First-principles data

amorphous SiO2 with 4.1 OH per nm², carrying the product of O-H* + Mo(cht)(CO)3 → O-Mo(CO)3(cht·H)*, H2 adsorbed, 1.45 nm² periodic slab model / r2SCAN+rVV10 (remark: one patch of a glass that a learned potential made; the slab has a lower form) / dipole moment change per cell upon adsorption (positive end outward = positive) -0.09 e Å / ΔE_ZPE of adsorption 0.07 eV / harmonic-limit adsorption entropy at 250 °C, 1 bar -83 J/(mol K)
bare tungsten(110), methoxo(methyl)bis(methylcyclopentadienyl)hafnium adsorbed, 1.13 nm² periodic slab model / r2SCAN+rVV10 (remark: crowded by its periodic images; the adsorbed molecule has a nearly broken bond) / dipole moment change per cell upon adsorption (positive end outward = positive) 0.98 e Å / work function change upon adsorption -1.57 eV / ΔE_ZPE of adsorption -0.14 eV / harmonic-limit adsorption entropy at 250 °C, 1 bar -262 J/(mol K)
amorphous Al2O3 surface with an OH density of 7.2 nm⁻², H2O adsorbed on a full inhibitor layer of butylphosphonic acid (bound by BuPO3H2 + OH* → PC4H10O3* + H2O; 5.4 per nm²), 1.11 nm² periodic slab model / r2SCAN+rVV10 (remark: one patch of a glass that a learned potential made; the reference surface relaxed to a lower form; the slab has a lower form) / dipole moment change per cell upon adsorption (positive end outward = positive) -0.09 e Å / ΔE_ZPE of adsorption 0.10 eV / harmonic-limit adsorption entropy at 250 °C, 1 bar -139 J/(mol K)
TiN(111), with a full layer of NH in the places of the next N, MoCl5 adsorbed, 0.93 nm² cell / r2SCAN+rVV10 (remark: crowded by its periodic images; the adsorbed molecule is an ion) / dipole moment change per cell upon adsorption (positive end outward = positive) -1.56 e Å / work function change upon adsorption 3.03 eV / ΔE_ZPE of adsorption 0.00 eV / harmonic-limit adsorption entropy at 250 °C, 1 bar -171 J/(mol K)
amorphous Si3N4 with 4.3 NH2 and 4.3 NH per nm², (dimethylamino)trimethylsilane adsorbed, 1.16 nm² cell / r2SCAN+rVV10 (remark: one patch of a glass that a learned potential made; the slab has a lower form) / dipole moment change per cell upon adsorption (positive end outward = positive) 0.12 e Å / ΔE_ZPE of adsorption 0.05 eV / harmonic-limit adsorption entropy at 250 °C, 1 bar -184 J/(mol K)
amorphous HfO2 surface with an OH density of 6.7 nm⁻², 3-hexyne adsorbed, 1.19 nm² periodic slab model / r2SCAN+rVV10 (remark: one patch of a glass that a learned potential made) / dipole moment change per cell upon adsorption (positive end outward = positive) 0.13 e Å / ΔE_ZPE of adsorption 0.03 eV / harmonic-limit adsorption entropy at 250 °C, 1 bar -168 J/(mol K)